Simulation summary

- InGeTe (space group R-3m, No. 166): Boltzmann equation in r2SCAN+rVV10 (remark: without scattering by electrons) anisotropy factor κ_lat(max)/κ_lat(min) at T = 300 K from the BTE with the r2SCAN meta-GGA 7.87, lattice thermal conductivity along the least conductive direction at 300 K (dispersion-corrected r2SCAN) 1.696 W m-1 K-1
- Cu3Te2S (space group Cmcm, No. 63): Boltzmann equation in r2SCAN (remark: without scattering by electrons; metallic, and in good metals electrons carry most of the heat; the lattice part leaves out scattering by electrons, so may be too high) anisotropy factor κ_lat(max)/κ_lat(min) at T = 300 K from the BTE with the r2SCAN meta-GGA 2.02, lowest directional κL at 300 K (r2SCAN, phonon BTE) 1.42 W m-1 K-1, r2SCAN BTE lattice thermal conductivity at 300 K, averaged over x, y and z 2.39 W m-1 K-1
- NiAsO3 (space group P1, No. 1): Boltzmann equation in r2SCAN (remark: without scattering by spins) anisotropy factor κ_lat(max)/κ_lat(min) at T = 300 K from the BTE with the r2SCAN meta-GGA 2.27, lowest directional κL at 300 K (r2SCAN, phonon BTE) 4.08 W m-1 K-1, r2SCAN direction-averaged lattice thermal conductivity κL at 300 K 6.66 W m-1 K-1
- EuGd3S4 (space group Pmmm, No. 47): Boltzmann equation in r2SCAN (remark: without scattering by electrons or spins; metallic, and in good metals electrons carry most of the heat; the lattice part leaves out scattering by electrons, so may be too high) anisotropy factor κ_lat(max)/κ_lat(min) at T = 300 K from the BTE with the r2SCAN meta-GGA 1.12, lowest directional κL at 300 K (r2SCAN, phonon BTE) 53.68 W m-1 K-1, r2SCAN direction-averaged lattice thermal conductivity κL at 300 K 57.48 W m-1 K-1
- Cd4BeTe5 (space group I-4): Boltzmann equation in r2SCAN+rVV10 anisotropy factor κ_lat(max)/κ_lat(min) at T = 300 K from the BTE with the r2SCAN meta-GGA 1.16, lowest directional κL at 300 K (r2SCAN, phonon BTE) 3.26 W m-1 K-1, r2SCAN+vdW average phonon linewidth-to-frequency ratio at 300 K 1.4 %, r2SCAN BTE lattice thermal conductivity at 300 K, averaged over x, y and z 3.62 W m-1 K-1
- Mn3TeO6 (space group R-3, No. 148): Boltzmann equation in r2SCAN (remark: without scattering by spins) anisotropy factor κ_lat(max)/κ_lat(min) at T = 300 K from the BTE with the r2SCAN meta-GGA 1.19, lowest directional κL at 300 K (r2SCAN, phonon BTE) 2.99 W m-1 K-1, r2SCAN BTE lattice thermal conductivity at 300 K, averaged over x, y and z 3.38 W m-1 K-1
- Zr3AuS (space group Cmcm): Boltzmann equation in r2SCAN (remark: without scattering by electrons; metallic, and in good metals electrons carry most of the heat; the lattice part leaves out scattering by electrons, so may be too high) anisotropy factor κ_lat(max)/κ_lat(min) at T = 300 K from the BTE with the r2SCAN meta-GGA 1.85, lowest directional κL at 300 K (r2SCAN, phonon BTE) 1.92 W m-1 K-1, r2SCAN direction-averaged lattice thermal conductivity κL at 300 K 2.8 W m-1 K-1
- CaZn7O8 (space group P3m1, No. 156): Boltzmann equation in r2SCAN anisotropy factor κ_lat(max)/κ_lat(min) at T = 300 K from the BTE with the r2SCAN meta-GGA 1.09, smallest principal value of the lattice thermal conductivity tensor at 300 K calculated with the r²SCAN functional 12.7 W m-1 K-1, average phonon broadening relative to mode frequency at 300 K from the BTE with the r2SCAN functional 1.33 %, r2SCAN BTE lattice thermal conductivity at 300 K, averaged over x, y and z 13.11 W m-1 K-1
- Ba2SrB18 (space group P4/mmm, No. 123): Boltzmann equation in r2SCAN (remark: without scattering by electrons) anisotropy factor κ_lat(max)/κ_lat(min) at T = 300 K from the BTE with the r2SCAN meta-GGA 1.40, lowest directional κL at 300 K (r2SCAN, phonon BTE) 31.01 W m-1 K-1, r2SCAN direction-averaged lattice thermal conductivity κL at 300 K 39.2 W m-1 K-1
- LiLa2FeO6 (space group R-3, No. 148): Boltzmann equation in r2SCAN (remark: without scattering by spins) anisotropy factor κ_lat(max)/κ_lat(min) at T = 300 K from the BTE with the r2SCAN meta-GGA 1.43, lowest directional κL at 300 K (r2SCAN, phonon BTE) 2.00 W m-1 K-1, r2SCAN direction-averaged lattice thermal conductivity κL at 300 K 2.29 W m-1 K-1
- SnTe2 (space group P-3m1, No. 164): Boltzmann equation in r2SCAN+rVV10 (remark: without scattering by electrons; metallic, and in good metals electrons carry most of the heat; the lattice part leaves out scattering by electrons, so may be too high) anisotropy factor κ_lat(max)/κ_lat(min) at T = 300 K from the BTE with the r2SCAN meta-GGA 4.68, lowest directional κL at 300 K (r2SCAN, phonon BTE) 0.72 W m-1 K-1, r²SCAN+rVV10 κl,avg at T = 300 K 2.48 W m-1 K-1
- SnSbTe3 (space group P21/m, No. 11): Boltzmann equation in r2SCAN+rVV10 (remark: without scattering by electrons; metallic, and in good metals electrons carry most of the heat; the lattice part leaves out scattering by electrons, so may be too high) anisotropy factor κ_lat(max)/κ_lat(min) at T = 300 K from the BTE with the r2SCAN meta-GGA 3.65, lowest directional κL at 300 K (r2SCAN, phonon BTE) 0.61 W m-1 K-1, r2SCAN BTE lattice thermal conductivity at 300 K, averaged over x, y and z 1.64 W m-1 K-1